DFT results

Calculations on La-doped m-HfO2 (P21/c), 12.5 cat% La, with 3.12% compensating O vacancies (0% biaxial strain relative to the polar phase's (001) plane, lowest-energy orientation for this phase, one Hf28La4O62 SQS cell) with HSE06 on r2SCAN+rVV10 geometries (remark: not checked against measurements) yield a highest filled level relative to the polar Pca21 film's (aligned at the anions) of -0.02 eV and a lowest empty level relative to the polar Pca21 film's (aligned at the anions) of -0.16 eV.
Calculations on vacancy-compensated Y-doped Hf0.5Zr0.5O2 in the antipolar Pbca structure, 12.5% Y on cation sites, 3.12% V_O on O sites (+2% biaxial strain relative to the polar phase's (001) plane, lowest-energy orientation for this phase, one Hf14Zr14Y4O62 SQS cell) with HSE06 on r2SCAN+rVV10 geometries (remark: not checked against measurements) yield a highest filled level relative to the polar Pca21 film's (aligned at the anions) of -0.06 eV and a lowest empty level relative to the polar Pca21 film's (aligned at the anions) of 0.05 eV.